clean (101̄0) surface of AlN, surface Al atom (bonded to 3 N; 0.9 Å below the adsorbate-free surface's top heavy atom) beside reacted NF3 (split into N (on N) and 3 × F (on Al)), adsorbed at a surface density of 1.08 × 10¹⁴ per cm² by r2SCAN+rVV10 (remark: other products may be lower) → distance from Al to its nearest bonded N neighbour 1.76 Å, maximum Al–N bond length 1.86 Å